{"compound": "amorphous HfO2 with 6.7 OH/nm²", "system": "reaction Hf(NMe2)4 → HfC8H24N4(H)* (in which the surface's O-H bond parts, with what it took from the surface in brackets; Hf(NMe2)4 = tetrakis(dimethylamido)hafnium) at a full inhibitor layer of butyltrihydroxysilane (bound by Si(nBu)(OH)3 + OH* → SiC4H11O3* + H2O; 4.2 per nm²), 1.19 nm² cell, gas at 10 Pa", "method": "transition-state theory on r2SCAN+rVV10", "remark": "not checked against measurements; from a constrained structure, not a true saddle; one patch of a glass that a learned potential made; the product can fall back, so it assumes a further step that takes 1 s; the reference layer relaxed to a lower form; the top may be a constrained point on the way into the layer; with estimated vibrations", "log10 of the net rate per site in s⁻¹ at 150 °C, ignoring competing reactions": -9.7, "log10 of the net rate per site in s⁻¹ at 250 °C, ignoring competing reactions": -11.4, "log10 of the net rate per site in s⁻¹ at 350 °C, ignoring competing reactions": -12.9}
{"compound": "bare (100) face of TiN", "system": "reaction [C4H7O2]* + Ru(tmm)(CO)3 → [C4H7O2]Ru(tmm)(CO)2* + CO (Ru(tmm)(CO)3 = tricarbonyl(trimethylenemethane)ruthenium) at a full inhibitor layer of butanoic acid (bound by nPrCOOH → C4H7O2* + ½ H2; 5.6 per nm²), less one molecule per cell,, 1.78 nm² cell, gas at 10 Pa", "method": "transition-state theory on optB88-vdW//r2SCAN+rVV10", "remark": "not checked against measurements; from a constrained structure, not a true saddle; its electronic state is in doubt; the final products' energy is unknown; with estimated vibrations", "log10 of the net rate per site in s⁻¹ at 150 °C, ignoring competing reactions": -50.7, "log10 of the net rate per site in s⁻¹ at 250 °C, ignoring competing reactions": -41.4, "log10 of the net rate per site in s⁻¹ at 350 °C, ignoring competing reactions": -35.1}